DFT results

Calculations on the CaGe2O5(10-1) (P-1)/TiO2(101) (I41/amd) interface with r²SCAN+rVV10 yield a work of separation of 1.34 J/m², a shortest distance across of 1.85 Å and an interface dipole of -0.902 eV. Calculations on the KMgF3(100) (Pm-3m)/Ba2MgWO6(100) (Fm-3m) interface with r²SCAN+rVV10 yield a work of separation of 2.00 J/m², a shortest distance across of 1.94 Å and an interface dipole of 1.08 eV. With r²SCAN+rVV10, we obtain for the ScSe(100) (Fm-3m)/Rb2S(111) (Fm-3m) interface (remark: this method failed a lab check: work of separation) a work of separation of 0.218 J/m². Calculations on the AlAs(110) (F-43m)/Bi2GeO5(100) (Cmc21) interface with r²SCAN+rVV10 yield a work of separation of 1.77 J/m², a shortest distance across of 1.77 Å and an interface dipole of 0.104 eV. Calculations on the ZnF2(110) (P42/mnm)/SnO2(110) (P42/mnm) interface with r²SCAN+rVV10 yield a work of separation of 2.17 J/m², a shortest distance across of 1.94 Å and an interface dipole of -0.0470 eV. With r²SCAN+rVV10, we obtain for the TiB2(0001) (P6/mmm)/Cu(111) (Fm-3m) interface, fit 3 a work of separation of 4.34 J/m², a shortest distance across of 2.42 Å and a contact potential of -0.0583 eV. Calculations on R-3m CuAlO2(01-12) on I4/m Ba2CaWO6(112) with r²SCAN+rVV10 yield a work of separation of 1.23 J/m², a shortest distance across of 1.80 Å and an interface dipole of 0.456 eV. With r²SCAN+rVV10, we obtain for C2/c ZnSiO3(110) on R-3c AlF3(01-12) a work of separation of 1.18 J/m², a shortest distance across of 1.77 Å and an interface dipole of -1.79 eV.